| Compound | Symmetry | System | Theory | Result |
|---|---|---|---|---|
| TlPbI₃ | Pm-3m | same cell size and shape as CsPbI₃ | PBE | bulk modulus 13 GPa |
| Ba₂TiPbO₆ | Fm-3m | - | HSE06 | computed band gap 2.90 eV |